Computed values

SiCl4 adsorbed on amorphous HfO$_2$ surface with an OH density of 6.7 nm⁻² (slab cell with a surface area of 1.19 nm²) was studied in transition-state theory on rev-vdW-DF2//r²SCAN+rVV10 (remark: not checked against measurements; one patch of a glass that a learned potential made), where its Arrhenius activation energy of molecular desorption (250 °C) equals 1.04 eV, its log10 of the rate constant of molecular desorption in s⁻¹ (150 °C) equals 5.8, its log10 of the rate constant of molecular desorption in s⁻¹ (250 °C) equals 8.2, its log10 of the rate constant of molecular desorption in s⁻¹ (350 °C) equals 9.8 and its log10 of the rate constant of molecular desorption in s⁻¹ (450 °C) equals 10.9.

Tricarbonyl(trimethylenemethane)ruthenium adsorbed on a full inhibitor layer of octylphosphonic acid (bound by OctPO3H2 + OH* → PC8H18O3* + H2O; 4.1 per nm²) on amorphous SiO$_2$ surface with an OH density of 4.1 nm⁻² (slab cell with a surface area of 1.45 nm²) was studied in transition-state theory on ωB97M-V//r²SCAN+rVV10 (remark: not checked against measurements; one patch of a glass that a learned potential made; the slab has a lower form; with estimated vibrations), where its Arrhenius activation energy of molecular desorption (250 °C) equals 0.55 eV, its log10 of the rate constant of molecular desorption in s⁻¹ (150 °C) equals 11.0, its log10 of the rate constant of molecular desorption in s⁻¹ (250 °C) equals 12.3 and its log10 of the rate constant of molecular desorption in s⁻¹ (350 °C) equals 13.1.

Bis(ethylcyclopentadienyl)ruthenium adsorbed on a full inhibitor layer of 1,3-diisopropylimidazol-2-ylidene (bound by IiPr → C9H15N2* + ½ H2; 1.9 per nm²) on bare Ru(0001) (1.57 nm² cell) was studied in transition-state theory on optB88-vdW//r²SCAN+rVV10 (remark: not checked against measurements; with estimated vibrations), where its Arrhenius activation energy of molecular desorption (250 °C) equals 0.78 eV, its log10 of the rate constant of molecular desorption in s⁻¹ (150 °C) equals 9.0, its log10 of the rate constant of molecular desorption in s⁻¹ (250 °C) equals 10.8 and its log10 of the rate constant of molecular desorption in s⁻¹ (350 °C) equals 11.9.